Compound & Symmetry & System & Theory & Remark & Electronic DOS in a window of about ±0.2 eV centered on the Fermi energy [states/eV per atom] \\
\hline
orthorhombic HgSiTe & Pmmn, #59 & in the unit cell of HgSiSe & DFT-r2SCAN & doubtful: it relaxed to a cell whose proportions differ from the given one's by over 8% & 0.338 \\